Calculated properties

Crystal	System	Method	Remark	Vertical emission energy if radiative (electron capture at charge -1) [eV]	Vertical photoionization energy (electron release from charge -2) [eV]
monoclinic HfO$_{2}$	carbon-silicon pair (CO–SiHf), O site surrounded by 4 Hf atoms averaging 2.20 Å away, m$_{tot}$(q = -1) = 1 μB, m$_{tot}$(q = -2) = 0 μB	HISS	one charge is never the lowest (negative U); such values missed their lab check	1.33	3.63